Compound  System  Method  Remark  Transition-state Si–Cl bond length for the bond being broken [Å]  TS imaginary mode frequency with a frozen slab (absolute value) [cm-1]  q_Bader(ads) at the TS [e]  ZPE correction to the forward barrier [eV]
the reaction SiH2Cl2* → SiH2Cl* + Cl* on Ni/Si-terminated NiSi(111) precovered with 1.9 Me-amd per nm²  1.54 nm² cell, Me-amd: N,N'-dimethylacetamidinate  rev-vdW-DF2  the search may have missed a lower arrangement of the layer; getting through the layer probably has a higher barrier; an earlier saddle may be higher  3.40  74  -0.92  -0.02
the reaction SiH3Cl* → SiH3* + Cl* on Si-terminated CoSi2(111) precovered with 4.0 (Cp) per nm²  1.49 nm² cell  rev-vdW-DF2  the layer has a lower arrangement that the search missed; a structure isn't fully relaxed; a lower path, on which other bonds change too, may exist; the barrier may be too low, as DFT didn't follow the whole path  3.64  61  -0.69  -0.11